SnLa₄Sb₂ (No. 122), Ga_Sn, 1 in 4; DFT-PBEsol; substitutional energy: 0.8 eV
PbSe₂ (No. 140), Na_Pb, 1 in 8; SevenNet-l3i5 (machine-learned potential); substitutional energy: -1.0 eV
Rh₃Nb₂Ta (No. 123), vanadium incorporated on the Ta sublattice, 1 in 4; DFT-HSE06; substitutional energy: 0.3 eV
In₂PdIrBa (No. 67), Pb_In (5-fold site), 1 in 12; DFT-PBEsol; substitutional energy: 0.3 eV
antiperovskite Sr₃NBi, Si_N, 1 in 7; PBEsol+D3 (remark: doubtful: it includes the strain energy of another functional's geometry); substitutional energy: 4.2 eV
orthorhombic La2Cu2O5 (Pbam), Cu-site B, on 1 of 8 sublattice sites; DFT-r2SCAN; substitutional energy: -3.5 eV
TiCu3Zn4 (P4/mmm), Mn substituting for Cu (site 2 of 3), 1 in 12; DFT-r2SCAN; substitutional energy: 0.3 eV
UAs (Pm-3m), Pb substituting for As, 1 in 16; DFT (LDA); substitutional energy: 2.5 eV
GaInPSb (No. 156), Se_Sb, 1 in 9; AM05 (remark: doubtful: it includes the strain energy of another functional's geometry); substitutional energy: -0.4 eV
Ta2Ti6Si5Ge3 (Pm), Nb substituting for Ta (next to 3 Ge, 5 Si, 2 Ta and 2 Ti), 1 in 4; r2SCAN+SOC (remark: doubtful: it includes the strain energy of another functional's geometry); substitutional energy: -0.3 eV
chalcopyrite ZnGeP₂, Cd_Ge, 1 in 8; PET-MAD-S 1.6 (machine-learned potential); substitutional energy: 1.3 eV
Ti₆CSb (No. 148), Bi_Sb, 1 in 4; DFT-r2SCAN; substitutional energy: 1.0 eV
LaMg₄Ba₃ (No. 123), Y_La, 1 in 4; DFT-PBEsol; substitutional energy: 0.0 eV
SrCu2O4 (I41/a), Se substituting for O, 1 in 16; DFT-HSE06; substitutional energy: 2.7 eV
RhNb (No. 123), Na_Rh, 1 in 16; DFT-HSE06 (remark: doubtful); substitutional energy: 3.7 eV
SnGe5S3Te3 (P1), Li substituting for Ge (site 3 of 5), 1 in 10; PET-OMat-S (machine-learned potential) (remark: doubtful: it relaxed to a cell whose proportions differ from the given one's by over 8%); substitutional energy: -1.8 eV
Co₅Ti₃ (No. 65), Mg_Ti (10-fold site), 1 in 12; DFT-PBEsol; substitutional energy: 1.8 eV
tetragonal BaO₂ (No. 139), Hf_Ba, 1 in 16; DFT-r2SCAN (remark: doubtful: the cells may differ in a second way, such as a distortion that only some of them made, so their differences needn't come from the stated change); substitutional energy: -1.3 eV
BiSrNO₅ (No. 1), Sb_Bi, 1 in 4; r2SCAN+D3(BJ)-ATM; substitutional energy: -0.4 eV
Tl2InBiBr6 (R3), Te substituting for Br (site 2 of 2), 1 in 18; MS0 (remark: doubtful: it includes the strain energy of another functional's geometry); substitutional energy: 1.7 eV
UO₂ (No. 225), Cl_O, 1 in 16; DFT-r2SCAN (remark: doubtful: the cells may be in different spin or electronic states, so their differences needn't come from the stated change); substitutional energy: 2.2 eV
MnK₂GeF₆ (No. 148), In_Ge, 1 in 4; DFT-HSE06 (remark: doubtful: it includes the strain energy of another functional's geometry); substitutional energy: -0.2 eV
Cd3ZnS3Se (Amm2), In substituting for Cd (next to 2 S and 2 Se), 1 in 12; DFT (LDA) (remark: doubtful: it includes the strain energy of another functional's geometry); substitutional energy: 0.7 eV
BaMgBiF (P4/nmm), Fe substituting for Mg, 1 in 8; DFT-PBEsol; substitutional energy: 2.3 eV
Mo₂WSe₂Te₄ (No. 156), S_Te (site 2 of 4), 1 in 28; rVV10; substitutional energy: -1.2 eV
AlPtHfLi (No. 216), Cd_Al, 1 in 8; DFT (LDA) (remark: doubtful: it includes the strain energy of another functional's geometry); substitutional energy: 1.4 eV
SnIr (No. 164), Ta_Sn, 1 in 18; optB86b-vdW (remark: doubtful: it includes the strain energy of another functional's geometry); substitutional energy: 0.0 eV
CuAuYMg (No. 216), Ag_Au, 1 in 8; DFT-PBEsol; substitutional energy: 1.0 eV
Rh₂PtS₄ (No. 141), As_S, 1 in 16; SevenNet-l3i5 (machine-learned potential) (remark: doubtful); substitutional energy: 0.2 eV
beta-MoGe2 (I4/mmm), Re substituting for Ge, 1 in 18; DFT (LDA) (remark: doubtful: it includes the strain energy of another functional's geometry); substitutional energy: 2.9 eV
Cu₂Ni₂Co (No. 164), Mn_Co, 1 in 7; DFT-r2SCAN; substitutional energy: -0.4 eV
Co₂FeW (No. 123), Ti_W, 1 in 8; DFT-HSE06; substitutional energy: -1.5 eV